Simulation summary

MgZn7Se8 (space group F-43m), Gd on Mg's site, an ordered alloy
functional: r2SCAN
closest gadolinium–selenium distance, charge state +1: 2.71 Å
off-center distance of the Gd dopant, charge state +1: 0.05 Å